NiMg$_{2}$Ge (P6$_{3}$/mmc, No. 194)
functional: DFT (r2SCAN)
net spin moment: 0.00 Bohr magnetons per atom

B$_{2}$O$_{3}$ (diboron trioxide) (Cc, No. 9)
functional: r²SCAN+rVV10
net spin moment: 0.00 Bohr magnetons per atom

AlAgCa$_{6}$ (Pmn2$_{1}$, No. 31)
functional: DFT (PBE)
net spin moment: 0.00 Bohr magnetons per atom

MnCsSb$_{2}$ (I4/mmm, No. 139)
functional: DFT (PBE)
net spin moment: 0.00 Bohr magnetons per atom